Compound & Symmetry & Method & Formation energy [eV per atom] \\
\hline
tetragonal Ca1 Hf2 S6 W2 & P4/mmm & PBEsol & -0.98 \\
orthorhombic potassium plumbate & Cmcm & PBEsol & -1.25 \\